| crystal | space group | system | theory | remark | result | experimental value |
|---|---|---|---|---|---|---|
| α-aluminium oxide | R-3c | vacancy–H complex (V_Al–H_i), in its lowest form at each charge | DD-r2SCAN | the spin is unsure; not checked against measurements | acceptor ionization energy (0/−1) 2.46 eV; ∂(ε(0/-1) − E_VBM)/∂P 1 meV/GPa; pressure derivative of the (0/-1) level depth below the conduction-band minimum 50 meV/GPa | - |
| HfO2 (hafnium dioxide) | Pca2_1 | Be dopant on a Hf site | HSE06 | the host's gap may be too narrow | ε(0/−2) − Ev 1.60 eV; Ec − ε(0/−2) 4.48 eV | - |
| 4H-silicon carbide | - | O–P complex (O_C–P_Si), in its lowest form at each charge | HSE06 | the pair may not be bound; not checked against measurements | ε(+3/+2) − Ev 0.21 eV; ∂(ε(+3/+2) − E_VBM)/∂P 7 meV/GPa; pressure derivative of the (+3/+2) level depth below the conduction-band minimum -5 meV/GPa | - |
| h-BN | P63/mmc | Co on B's site | DD-RSH-CAM | less sure for a partly filled d or f shell; this method missed its lab check | ε(+1/0) − Ev 1.20 eV; donor ionization energy (+1/0) 5.53 eV; acceptor ionization energy (0/−1) 3.21 eV; Ec − ε(0/−1) 3.52 eV | - |
| monoclinic zirconium oxide | P2_1/c | Si dopant on a Zr site, in its lowest form at each charge | DD-r2SCAN | not checked against measurements | acceptor ionization energy (0/−1) 5.14 eV; ∂(ε(0/-1) − E_VBM)/∂P 15 meV/GPa; pressure derivative of the (0/-1) level depth below the conduction-band minimum -13 meV/GPa | - |
| cristobalite-like germanium diselenide | I-42d | Ti dopant on a Ge site | r2SCAN+rVV10 with HSE06 band edges | less sure for a partly filled d or f shell; a charge may not be stable; this method missed its lab check | acceptor ionization energy (0/−1) 1.67 eV; Ec − ε(0/−1) 0.71 eV; ε(−1/−2) − Ev 1.87 eV; Ec − ε(−1/−2) 0.50 eV | - |
| 2H-tungsten diselenide | - | Au dopant on a W site | G0W0@r2SCAN + r2SCAN+rVV10 relaxation energies | spin-orbit coupling matters here, and is left out; less sure for a partly filled d or f shell; a doubtful quasiparticle; not converged with the cell's size; not checked against measurements | acceptor ionization energy (0/−1) 0.97 eV | - |
| sphalerite (zinc(II) sulfide) | - | Cu dopant on a Zn site, in its lowest form at each charge | r2SCAN | not checked against measurements | acceptor ionization energy (0/−1) 0.72 eV; ∂(ε(0/-1) − E_VBM)/∂P -10 meV/GPa; pressure derivative of the (0/-1) level depth below the conduction-band minimum 68 meV/GPa | ZnS (zinc blende, F-43m): defect level above the valence band 1.2 eV (for Cu, acceptor) |